Simulation summary

According to BLYP, Cd3HgZn2Te6 in P3m1, trigonal has a conduction-band effective mass of 0.04 m0.